BiAl2Se4 (bismuth aluminum selenide) (space group P4/nnc, tetragonal); r²SCAN+rVV10; electron mass (in the ab plane) 1.7 m_e; electron mass (along c) 2.0 m_e